Calculated properties

formula	space group	functional	hole mass (in the ab plane) [m_e]	hole mass (along c) [m_e]
hafnium palladium indium antimonide Hf2Pd2InSb	#122	DFT-r2SCAN	0.68	0.72